Formula  Space group  System  Theory  Result  experiment
BaTaO3  Pm-3m  +3% biaxial strain in the (111) plane  PET-OMAD-S (machine-learned potential)  lowest zone-centre optic mode frequency (negative when imaginary) 85.68 cm^-1  -
MgAl2O4 spinel  Fd-3m  -  DFT (PBEsol)  lowest zone-centre optic mode frequency (negative when imaginary) 254.4 cm^-1  -
Bi$_4$Te$_2$Se  R$\bar{3}$m, #166  under uniaxial strain of +1.6% in the [1$\bar{1}$00] direction  PET-OMAD-S+D3(BJ) (machine-learned potential)  lowest zone-centre optic mode frequency (negative when imaginary) 36.92 cm^-1  -
Rb2SnO2  P212121  -0.5% biaxial strain in the (001) plane  PET-OMat-S+D3(BJ) (machine-learned potential)  lowest zone-centre optic mode frequency (negative when imaginary) 39.14 cm^-1  -
Rb2Al2SO3  R-3m  -  SevenNet-0 (machine-learned potential)  lowest zone-centre optic mode frequency (negative when imaginary) -113.6 cm^-1  -
ordered MgIn$_{0.5}$Al$_{1.5}$O$_4$  R$\bar{3}$m, #166  -  DFT (PBEsol)  lowest zone-centre optic mode frequency (negative when imaginary) 143.9 cm^-1  -
t-hafnium oxide  -  -3.6% equibiaxial strain in (001)  DFT (PBEsol)  lowest zone-centre optic mode frequency (negative when imaginary) 119.5 cm^-1; one-third of the trace of the high-frequency dielectric tensor 5.140  unstrained HfO2 (phase not stated): electronic permittivity 4 (from refractive index squared)
wurtzite ZnS  P63mc  -  DFT-LDA  lowest zone-centre optic mode frequency (negative when imaginary) 69.79 cm^-1  -
indium monotelluride  P6$_3$/mmc, #194  -  r2SCAN+D3(BJ)-ATM  lowest zone-centre optic mode frequency (negative when imaginary) 14.63 cm^-1  -
ordered Ge$_{1.5}$Si$_{1.5}$N$_4$  C2, #5  under uniaxial strain of +0.8% in the [001] direction  DFT (PBEsol)  lowest zone-centre optic mode frequency (negative when imaginary) 177.6 cm^-1; one-third of the trace of the high-frequency dielectric tensor 5.242  -
B2 ScRu  Pm$\bar{3}$m, #221  +3% equibiaxial strain in (111)  PET-OMAD-S (machine-learned potential)  lowest zone-centre optic mode frequency (negative when imaginary) 196.5 cm^-1  -
Pb$_2$CeWS$_6$  P4/mmm, #123  -  SevenNet-0 (machine-learned potential)  lowest zone-centre optic mode frequency (negative when imaginary) -102.8 cm^-1  -
BaSnZrNbO$_6$  F$\bar{4}$3m, #216  -  SevenNet-l3i5 (machine-learned potential)  lowest zone-centre optic mode frequency (negative when imaginary) -62.58 cm^-1  -
NiCuAl$_2$  P4/mmm, #123  +3.6% equibiaxial strain in (001)  PW91  lowest zone-centre optic mode frequency (negative when imaginary) 146.3 cm^-1  -
ordered Al$_{0.25}$Ga$_{0.75}$BNSb  P$\bar{6}$m2, #187  -  PET-OMAD-S+D3(BJ) (machine-learned potential)  lowest zone-centre optic mode frequency (negative when imaginary) -282.4 cm^-1  -
ordered MoS$_{0.5}$SeTe$_{0.5}$  P3m1, #156  +1.5% equibiaxial strain in (0001)  DFT-LDA  lowest zone-centre optic mode frequency (negative when imaginary) 27.57 cm^-1  -